We ran r2SCAN on r2SCAN+rVV10 geometries on a surface Ru atom (bonded to 9 Ru, and to Zn of the adsorbate; level with the adsorbate-free surface's top heavy atom; one of 3 alike) beside the adsorbed product of the step ZnEt* → Zn* + Et* (earlier: ZnEt2 dissociates at its bond to Et) on uncovered (0001) face of ruthenium (0.99 nm⁻² coverage) (remark: the product may have lower forms) and found that its ground-state QTAIM charge of Ru is -0.13 e and its Bader charge on Ru in the core-hole state, including the charge of the hole is -0.40 e.
We ran r2SCAN on r2SCAN+rVV10 geometries on a surface Ru atom (bonded to H, 6 Al and 4 Ru, and to B of the adsorbate; 0.1 Å above the adsorbate-free surface's top heavy atom; one of 2 alike) beside intact adsorbed BH3 on bare RuAl(110) (coverage 1.00 per nm²) (remark: partly dissociated, with a bond stretched by over 18%) and found that its ground-state QTAIM charge of Ru is -1.54 e and its Bader charge on Ru in the core-hole state, including the charge of the hole is -1.47 e.